| compound | system | functional | remark | result |
|---|---|---|---|---|
| bare α-Al2O3(0001) slab | etch step SF4(g) → F (on 1 Al) + SF3 (near the surface, with no covalent bond to it), where the SF3 is held as a cation (SF4 breaking its S-F bond), computational cell spanning 1.37 nm² in the surface plane | r²SCAN+rVV10 | charges from the smooth valence density | Bader charge of the reacting O atom at the transition state -1.50 e; Bader charge of the reacting Al atom at the transition state 2.49 e; Bader charge of the reacting S atom at the transition state 2.51 e; Bader charge of the reacting F atom at the transition state -0.79 e |
| hydroxylated monoclinic-phase ZrO2 (-111), bridging OH site density 4.5 per nm² | reaction OH* + aniline → NHPh* + H2O (surface group's replacement), cell cross-section 1.33 nm² parallel to the surface | ωB97M-V//r²SCAN+rVV10 | not checked against measurements | adsorption energy before reaction (negative if bound) -1.53 eV |
| amorphous InGaZnO4 (cooled at 3 K/ps) | O atom (bonded to 2 Ga and 2 Zn; 2.72 Å from the defect) at an O vacancy holding one H (charge -1; as H on metal; the missing O was bonded to 2 In, 1 Ga and 1 Zn; nearest metals Zn at 1.7 Å, Ga at 1.7 Å, In at 2.0 Å, In at 2.3 Å and Zn at 3.2 Å) | HSE06 on r²SCAN geometries | such values missed their lab check; a learned potential made the glass; it may ionize in a larger cell; metals trap two of the electrons, and in HSE06 such forms are almost never as stable as charge +1 | quadrupole coupling C_Q of ¹⁷O 3.54 MHz |
| Mg6 supported on H-capped Si(111), with a single H atom per top-layer Si atom | minimum-energy configuration found, non-reacted with the surface | r²SCAN+rVV10 | this method missed its lab check; a larger cell may hold a lower, longer shape; rests on an intact structure that is metastable against reacting with the surface | energy to detach one atom as an isolated adatom 0.75 eV; energy to split into adsorbed clusters of 4 and 2 atoms 1.07 eV |
| reaction Ni(acac)2(g) + 2 SiH4(g) → NiSi2(s) + 3 C2H2(g) + 4 CO(g) + 8 H2(g) | acac: acetylacetonate | rev-vdW-DF2 | this method missed its lab check, putting depositions too far uphill | electronic reaction energy 11.93 eV; reaction free energy with each gas at 1 bar (200 °C) 2.42 eV; reaction free energy with each gas at 1 bar (300 °C) 0.76 eV; reaction free energy with each gas at 1 bar (400 °C) -0.92 eV |
| breakdown of CH2C(C)CCHCHC(C)CCHO already adsorbed on ruthenium (0001) into CCHCHC(C)CCHO* and CH2CC* | - | rev-vdW-DF2 | not checked against measurements | reaction energy (each species adsorbed separately) -0.25 eV |
| single cobalt atom on the (0001) face of titanium | - | RPBE | the same calculation in r2SCAN+rVV10 missed its lab check on barriers; functionals disagree on its spin | hopping diffusion barrier in the easiest direction 0.222 eV |
| gaseous BiOCl | name: chlorooxobismuth | ωB97X-D3(BJ) | - | Bi-O distance 1.871 Å; Bi-Cl distance 2.435 Å; Cl-Bi-O angle 103 degrees |
| amorphous HfO2 on an amorphous InGa3Zn2O8 substrate | Ga atom (bonded to 5 O at 1.82 to 2.03 Å; 4.1 Å from the defect's centre; 2.2 Å into the amorphous InGa3Zn2O8 from the interface) at C on O's site with added H (charge +4; spin moment 1 μB; 1.0 Å into the amorphous InGa3Zn2O8 from the interface) in a stack | DFT-HSE06 | one small model of the interface; includes a wider rearrangement of the stack; atoms move off their sites; a lower structure may be missing | intrinsic-atomic-orbital (IAO) charge of Ga (ground state) 1.02 e |
| non-crystalline In–Ga–Zn oxide with [In]:[Ga]:[Zn] = 1:3:2 | O atom (bonded to 1 In and 3 Ga at 1.86 to 2.30 Å), non-defective cell, melt-quench realization 1 | HSE06 on r²SCAN geometries | such values missed their lab check; a learned potential made the glass; the sign means little, as η is near 1 | quadrupole coupling C_Q of ¹⁷O 2.45 MHz |
| pristine cobalt (0001) substrate | surface Co atom (bonded to 9 Co, and to Cl and Hf of the adsorbate; 0.1 Å above the adsorbate-free surface's top heavy atom; one of 2 alike) beside intact adsorbed HfCl4, coverage 1.19 × 10¹⁴ cm⁻² | r²SCAN ΔSCF on r²SCAN+rVV10 geometries | its lab check passed, but had no case like this; about the mean of a spin-split line | core-level Co 2p3/2 binding-energy shift (relative to the substrate's own line) -0.12 eV; initial-state part of the Co 2p3/2 shift (relative to the substrate's own line) -0.13 eV; final-state (screening) part of the Co 2p3/2 shift (relative to the substrate's own line) 0.01 eV |
| wurtzite AlN | Ru-on-Al substitution (Ru(Al)), total spin moment of 1 μB in the 0 charge state and 2 μB in the -1 charge state | DFT-HSE06 | the spin is unsure; such values missed their lab check | relaxation energy (charge 0, from the geometry of charge -1) 0.72 eV; Huang Rhys factor (charge 0, from the geometry of charge -1) 9.9; effective phonon energy (charge 0, along the 0/-1 configuration coordinate) 65 meV; relaxation energy (charge -1, from the geometry of charge 0) 0.73 eV; Huang Rhys factor (charge -1, from the geometry of charge 0) 10; effective phonon energy (charge -1, along the 0/-1 configuration coordinate) 62 meV |